First-principles data

ordered Mg₀.₅Zn₀.₅I₂ (space group P2/m, No. 10), 2D sheet, 2 ML by r²SCAN+D3(BJ) → direction-averaged hole mass mh (harmonic mean) 0.525 m_e
ordered PbHf₀.₅Ti₀.₅O₃ (space group P4mm, No. 99), neutral interstitial O (Oᵢ), 30-atom simulation cell, with respect to the elemental phases by GGA-PBE → formation energy 1.41 eV